Simulation summary

With hybrid DFT (HSE06), we obtain for CaAl2O4 in P6_322 a mass per unit volume of 2.808 g/cm^3, a mean nearest-neighbour distance of 1.863 Å, a unit-cell edge length a of 5.042 Å, a lattice parameter c of 8.490 Å and a mean distance d_avg of the 9 nearest atoms from the Ca site of 2.763 Å. Experiment gives CaAl2O4 (orthorhombic) a density of 2.98 g/cm³ (single crystal).

With DFT (PBEsol), we obtain for LaYO2H2 in P-4m2 (2 + 2 superlattice) a theoretical energy band gap of 3.0 eV.

With rSCAN, we obtain for ZrTi2VN4 in R3m an electronic density of states near the Fermi level (within about 0.2 eV) of 0.498 states/eV per atom.

With PET-OMat-S (machine-learned potential), we obtain for In3Ga3P4Sb2 in P3m1 (+1.5% shear deformation between [11-20] and [1-100]) (remark: without LO-TO splitting) an ω_max(Γ) of 337 cm⁻¹.

Calculations on BaTi2O5 in Pmmn with DFT (PBEsol) yield an E_f of -3.2 eV atom⁻¹.

Calculations on ZrSn2S2Se4 in P3m1 (uniaxial [0001] strain of -2.4%) with MACE-MPA-0+D3(BJ) (machine-learned potential) yield a strain energy Es of 1.478 meV atom⁻¹ and a σ (uniaxial, tension positive) of -0.809 GPa.

With DFT (PBEsol), we obtain for Pb2HfSnO6 in R3 (remark: without LO-TO splitting) an ω_max(Γ) of 633 cm⁻¹.

Calculations on In3Ga2AsP4 in R3m with OFR2 (remark: doubtful: it includes the strain energy of another functional's geometry) yield an E_f of -0.3 eV atom⁻¹.